Computed values

| Compound | Space group | Case | Functional | Remark | Hole effective mass (harmonic mean over directions) [m₀] |
|---|---|---|---|---|---|
| Mo4S5Se2Te | P3m1 | - | GFN1-xTB (tight binding) | doubtful: it relaxed to a cell whose proportions differ from the given one's by over 8% | 1.017 |
| Rb3NbO4 | I-42m | under biaxial strain of +4.5% in the (100) plane | HSE06 hybrid DFT | doubtful | 4.048 |
| Li2PbNb2O7 | I4/mmm | - | TASK | - | 1.104 |
| Al4GaNP4 | Imm2 | - | DFT (PBEsol) | - | 0.437 |